Computed values

Calculations on the gas-phase dissociation Co(CO)2(NO)(SMe2)⁻ (in loosely held pieces) → Co(CO)2(SMe2)⁻ + NO with ωB97M-V//ωB97X-D3(BJ) (remark: not checked against measurements; the double hybrid and the other functionals disagree; spin-contaminated) yield a D(0 K) of 1.91 eV. Calculations on (Sc, W):ZrO<sub>2</sub>, antipolar orthorhombic Pbca, Sc/(all cations) = 6.25%, W/(all cations) = 3.12% (0 GPa, Zr<sub>29</sub>Sc<sub>2</sub>WO<sub>64</sub> quasirandom supercell, single configuration) with LDA (remark: not checked against measurements) yield a shortest pseudocubic lattice parameter of 4.975 angstrom, an intermediate axis length of the pseudocubic unit cell of 5.022 angstrom and a longest edge of the pseudocubic cell of 5.199 angstrom. Calculations on a carbon–yttrium defect pair (C<sub>O</sub>–Y<sub>Hf</sub>) in ordered Hf<sub>0.5</sub>Zr<sub>0.5</sub>O<sub>2</sub> (Pc, No. 7) (alloy with ordered site occupancies, energetically preferred defect structure taken separately for each charge) with r2SCAN (remark: the pair may not be bound; the supercell may bias an open shell's anisotropy; not checked against measurements) yield a gradient of formation energy against tensile biaxial strain, (001) plane, charge -2, p-type limit (E<sub>F</sub> at VBM) of -232 meV/% and a rate of change of formation energy with axial tensile strain, stress applied along [100] only, charge -2, electron chemical potential at the valence band maximum of -31 meV/%. With optB88-vdW//rev-vdW-DF2, we obtain for the Si<sub>3</sub>H<sub>8</sub>* → SiH<sub>3</sub>SiH<sub>2</sub>SiH<sub>2</sub>* + H* step on CsCl-type RuSi(110) with Ru/Si termination and a tmm precoverage of 2.1 nm⁻² (0.97 nm² cell, tmm: trimethylenemethane) (remark: the same calculation in rev-vdW-DF2 missed its lab check on clean surfaces' barriers; the surface itself rearranges; an adsorbate has partly split) a reverse barrier referenced to the products adsorbed separately of 1.45 eV.